rhombohedral TiSnO3 (R-3) / HSE / E_f: -2.42 eV per atom
CsRbSnO3 (C2/c) / r²SCAN / maximum zone-center phonon frequency without the nonanalytic correction: 659 cm-1 / dominant Raman peak position (120–400 cm⁻¹ window): 188 cm-1 / Raman efficiency of the most intense line between 120 and 400 cm⁻¹: 57.2 10⁻⁹ per cm and steradian / total Raman efficiency S_tot in the 120–400 cm⁻¹ window without LO lines: 137.6 10⁻⁹ per cm and steradian / fraction of the full spectrum's integrated Raman intensity due to the strongest line from 120 to 400 cm⁻¹: 19 %
tetragonal BaZnPF (P4/nmm) / r²SCAN / volumetric mass density: 5.15 g/cm^3 / energy above the convex hull of competing phases: -14 meV per atom / cohesive energy per atom: 4.05 eV per atom
monoclinic VReO6 (C2) / r²SCAN / E_f: -1.98 eV per atom
monoclinic (HF)(NF3) (P2_1) / BSE on r²SCAN / linear dichroism at the N 1s absorption edge: 13.235 Mb / BSE core-exciton binding energy of the first N K-edge peak: 9.2 eV
orthorhombic HfBi (Cmcm) / r²SCAN, for the best-conducting or the mean polarisation (remark: above a zero of ε1 at 0.34 eV that is too damped to count) / lowest plasmon resonance energy (max-conductivity or avg. polarization): 17.26 eV
Ge2Sb2Te2Se3 (P-3m1) / vdW-DF-cx / average volume per atom: 26.4 Å³/atom
monoclinic Hg3RhSe2F5 (C2/m) / r²SCAN+D4 / magnetic moment: 0.00 μ_B/atom
Y2CuAg2 (I4/mmm) / r²SCAN / E_f: -0.25 eV per atom
tetragonal Ag2SrSiS4 (I-42m) / r²SCAN / electron DOS mass: 0.268 m0 / smallest principal value of the conduction-band effective mass tensor: 0.228 m0 / maximum directional electron effective mass: 0.40 m0 / energy separation to the next conduction band at the CBM: 1.64 eV / hole DOS mass: 0.49 m0 / hole effective mass in the lightest direction: 0.387 m0
rhombohedral KCu4As2 (R-3m) / GGA-PBEsol / volumetric mass density: 6.02 g/cm^3 / DOS at E_F: 0.29 per eV per atom
Ca3MoO6 (P21/c) / HSE / average volume per atom: 12.8 Å³/atom
monoclinic Li11BiO7 (C2/c) / r²SCAN / electron DOS mass: 0.68 m0 / smallest principal value of the conduction-band effective mass tensor: 0.17 m0 / energy separation to the next conduction band at the CBM: 0.31 eV / hole DOS mass: 4.60 m0 / hole effective mass in the lightest direction: 3.38 m0 / energy separation to the next band at the valence band maximum: 0.04 eV
hexagonal TlAs4O6(N3) (P6/mmm) / r²SCAN+rVV10 (remark: without LO-TO splitting) / highest-frequency Γ mode without LO–TO splitting: 2104 cm-1
monoclinic GeO(SO4) (C2/c) / r²SCAN+D4 / average volume per atom: 11.0 Å³/atom
tetragonal ZrCuGa2 (P4/mmm) / r²SCAN / rms group velocity of electrons at the Fermi energy: 6.88 10⁵ m/s